We ran HSE06+D3(BJ) on an O vacancy with added NH near the interface of amorphous HfO2 on monolayer WS2 (1.1 Å into the amorphous HfO2 from interface 1) (remark: one site in one model; one charge is only metastable; the glass itself may hold the carrier; the passivant doesn't stay bonded at the defect; this method missed its lab check) and found that its Fermi level at the +3/+2 charge-state crossover, relative to the monolayer WS2 VBM is -0.72 eV.